DFT results

wurtzite-type AlN with magnesium substituted on 12.5% and germanium on 12.5% of the cation sites, stress-free, one quasi-random Al36Mg6Ge6N48 cell
functional: r²SCAN+rVV10
Bader charge of Al (average): 2.50 e
Bader charge of Ge (average): 2.06 e
Bader charge of Mg (average): 1.69 e
Bader charge of N (average): -2.34 e

boron nitride (space group F-43m, No. 216), O on the N site, charge 0, spin 1/2, about Td symmetry, nucleus: N with 4 B at 1.56 to 1.57 Å, 4.6 Å from the atom with the most spin, mean of 8 alike
functional: DD-PBE0 on HSE06 geometries
remark: this charge is never the stable one; may not be the lowest state of this charge; not fully relaxed; the cell is far too small for this state
isotropic hyperfine parameter A_iso of ¹⁴N: 8.67 MHz
¹⁴N dipolar HFCC A_dip (A∥ = A_iso + 2A_dip): 0.01 MHz
C_Q(¹⁴N): 0.02 MHz
N↑ − N↓ in the atom's Voronoi cell: 0.003 electrons

AlN (space group P63mc), ordered alloy with Y on 1 of 2 Al sites, wurtzite structure, neutral AlYN2 cell of symmetry P3m1, Y fills whole (0001) planes
functional: r2SCAN
average lattice constant a (per host unit cell): 3.465 Å
mean cell parameter c, normalised to the host cell: 5.481 Å
ΔV per Y atom vs. the undoped host: 15.5 Å³

the reaction HI* → H* + I* on Al-terminated θ-CuAl2(001) precovered with 13.7 O per nm², 1.46 nm² cell
functional: optB88-vdW//rev-vdW-DF2
remark: the same calculation in rev-vdW-DF2 missed its lab check on clean surfaces' barriers; the layer has a lower arrangement that the search missed; the barrier may be far too high, as the path may not begin at the reactant's lowest pose; the saddle has no imaginary mode on a rigid slab; the surface itself rearranges; counts from the reactant's rearranged layer; the top may be too high, as its layer is in a higher form than the reactant's; may include a further rebuilding of the surface; the saddle is mainly another motion than the bond's breaking
energy of the activated complex relative to the reactant in the gas phase: 1.22 eV

wurtzite AlN with 33.3% Yb on the cation sublattice, stress-free, one quasi-random Al32Yb16N48 cell
functional: r²SCAN+rVV10
remark: not checked against measurements
lattice constant a: 3.322 Å
c-axis lattice parameter: 5.121 Å

Si dangling bond (backed by two Si and one Ge) with added F near the interface of HfO2/SiO2 on Si0.75Ge0.25(001) strained to Si, 0.5 Å into the Si0.75Ge0.25 from interface 1, the upper (001) face of Si0.75Ge0.25 against SiO2
functional: HSE06
remark: one site in one model; the site was built around H, so may be tight; a lower structure may be missing; not checked against measurements
passivation reaction energy relative to F2 molecules, with the Fermi level at Si0.75Ge0.25 midgap (negative if exothermic): -4.91 eV
passivation reaction energy (negative if exothermic) from HF, releasing 1/2 H2 (Fermi level at mid-gap of Si0.75Ge0.25): -2.01 eV

gaseous VOCl2, name: dichlorooxovanadium
functional: ωB97M-V//ωB97X-D3(BJ)
V 3d contribution to the hole orbital after ionisation without geometry relaxation: 77 %
V 4s contribution to the hole orbital after ionisation without geometry relaxation: 9 %
Cl 3p contribution to the hole orbital after ionisation without geometry relaxation: 9 %
r.m.s. radius of the orbital that loses an electron on vertical ionisation: 1.1 Å

oxygen vacancy near the a-ZrO2/a-Al2O3 interface, 1.8 Å into the amorphous ZrO2 from interface 1, total charge +1, reaction: H in the O vacancy → the vacancy + H on a nearby anion
functional: HSE06
remark: one path at one site in one model; an end point may not be fully relaxed; the path dips below its start; not checked against measurements
forward activation energy: 3.15 eV

OH-terminated a-MoO3 (4.1 OH/nm²) as a model for molybdenum native oxide, reaction SiMe3(NMe2) → SiMe3* + NMe2* (SiMe3(NMe2) = (dimethylamino)trimethylsilane), 1.46 nm² cell, gas at 10 Pa
functional: transition-state theory on r²SCAN+rVV10
remark: this method missed its lab check on sticking probabilities; a lower, reacted state exists; an electron probably moves on adsorption; one patch of a glass that a learned potential made; the adsorbed molecule is an ion; with estimated vibrations
lg(A/s⁻¹) for the forward reaction of the adsorbed reactant, T = 250 °C: 10.6
common logarithm of the forward reaction rate coefficient (per second, from the adsorbed state) at 250 °C: -0.4

monoclinic gallium(III) oxide, Mn interstitial
functional: r²SCAN with HSE06 band edges
remark: a lower state may be missing; less sure for a partly filled d or f shell; the host's gap may be too narrow
(2+/+) level relative to the valence band maximum: 3.64 eV
(2+/+) level's depth below the conduction band minimum: 0.56 eV

the reaction Al(CH3)Cl2* → Al(CH3)Cl* + Cl* on Al/Co-terminated CoAl(110)
functional: optB88-vdW//rev-vdW-DF2
remark: this method puts whole depositions too far uphill
energy of reaction with all species adsorbed separately: -0.31 eV

bare W(110), reaction pyrrole → NC4H4* + H* (by N-H scission), 1.13 nm² cell, gas at 10 Pa
functional: transition-state theory on rev-vdW-DF2//r²SCAN+rVV10
remark: this method missed its lab check on sticking probabilities; with estimated vibrations
common logarithm of the forward reaction rate coefficient (per second, from the adsorbed state) at 250 °C: 5.4

aqueous species Co(C2F3O2)(H2O)5⁺, octahedral, quartet, ligand bound by 1 carboxyl O; ligand, in any protonation state: trifluoroacetate
functional: ωB97M-V/SMD//B3LYP-D4 with no outer waters
Co–O(carboxyl) Wiberg bond index: 0.18
lowest Co–OH2 Wiberg bond index: 0.15
max. WBI(Co–OH2): 0.17

gaseous GeMe(NH2)3, name: triamino(methyl)germane
functional: ωB97M-V without VV10//ωB97X-D3(BJ)
permanent electric dipole moment: 1.15 D

amorphous Si3N4 with 4.3 NH2 and 4.3 NH per nm², HfCl4 adsorbed, 1.16 nm² cell
functional: HSE06-D3(BJ)//r²SCAN+rVV10
remark: not checked against measurements; one patch of a glass that a learned potential made; the slab has a lower form
adsorption energy of the intact molecule, negative when bound: -2.35 eV

*SiBr3CH3 → *SiBr2CH3 + *Br on C54-TiSi2(111) (Si-terminated)
functional: optB88-vdW//rev-vdW-DF2
remark: the same calculation in rev-vdW-DF2 missed its lab check
E_TS − E_IS, with the adsorbed reactant as initial state: 0.54 eV
energy of the activated complex relative to the reactant in the gas phase: -0.06 eV

SnS-type monolayer SnS, at +4% strain along the zigzag axis with the other axis held, uniform polarization reversal at fixed lattice
functional: r2SCAN
remark: not checked against measurements
activation barrier for polarization switching: 149.40 meV per 4-atom cell

amorphous In-Ga-Zn oxide (In:Ga:Zn = 1:3:2), O atom (neighbours Zn at 1.90 Å (which has 4 O), Ga at 1.91 Å (4 O), Ga at 1.93 Å (4 O); 1.77 Å from the defect) at an O vacancy (charge +1; the missing O was bonded to 2 Ga and 1 Zn; nearest metals Ga at 1.7 Å, Ga at 1.7 Å, Zn at 2.6 Å, Ga at 3.3 Å and Zn at 3.5 Å)
functional: LAK on r²SCAN geometries
remark: a learned potential made the glass; this form is never the stable one in HSE06
site-projected s spin magnetisation (PAW sphere): 0.010 electrons
n_p↑ − n_p↓ within the atomic PAW sphere: 0.059 electrons

low-density amorphous InGaZnO4 (5.24 g/cm³), Zn atom (bonded to 3 O and 1 H; to 4 O without the defect; 1.72 Å from the defect) at interstitial H (charge -1; as H on metal; nearest metals Zn at 1.6 Å, Zn at 1.7 Å, Ga at 3.0 Å, In at 3.1 Å and Zn at 3.1 Å)
functional: HSE06 on r²SCAN geometries
remark: such values missed their lab check; a learned potential made the glass; usually not the lowest form at this charge; includes a lasting rearrangement of the glass
⁶⁷Zn NMR quadrupolar coupling parameter C_Q: -17.4 MHz

an O vacancy holding one H in amorphous In-Ga-Zn oxide (In:Ga:Zn = 2:1:1), 24 sampled sites that can trap electrons, Fermi level at the conduction band minimum
functional: HISS
remark: a learned potential made the glass; not checked against measurements
percentage of sites whose stable charge state is +1: 100 %

a-SiO2 with a surface OH coverage of 4.1 per nm², tetrakis(dimethylamido)molybdenum adsorbed, 1.45 nm² cell
functional: r²SCAN+rVV10
remark: one patch of a glass that a learned potential made; the slab has a lower form
minimum N(molecule)–H(surface) distance: 1.60 Å
net Bader charge of the adsorbed molecule: 0.19 e

polar orthorhombic Hf0.5Zr0.5O2 (space group Pca2₁), (001) film at 0% biaxial strain, one quasi-random Hf16Zr16O64 cell
functional: LDA
remark: not checked against measurements
lattice constant a: 5.198 Å
b-axis lattice constant: 4.997 Å
c-axis lattice parameter: 5.014 Å

gaseous HF, name: hydrogen fluoride
functional: PBE0-D3(BJ)//ωB97X-D3(BJ)
IP_vert: 16.06 eV

gas-phase dissociation AcOnBu⁻ (in loosely held pieces) → CH3C(O)OCH2 + nPr⁻, parent molecule: butyl acetate
functional: ωB97M-V//ωB97X-D3(BJ)
remark: not checked against measurements; a structure keeps a stray imaginary mode; the ion is at best metastable
D(0 K): 3.57 eV